[GGA-PBEsol] SnWO5 (Cm, monoclinic): conduction-band effective mass = 1.65 m0